Calculated properties

## Hf1 O4 Si1 (#141), N–F defect pair (N_{O}–F_{O}), in its lowest form at each charge
DD-r2SCAN results
remark: its two charges lie on unlike sites or axes; not checked against measurements
(+/0) donor level above the valence band: 3.00 eV
pressure coefficient of the (+1/0) transition level relative to the valence band maximum: -5 meV/GPa
d(EC − ET)/dp, +1/0 level: 29 meV/GPa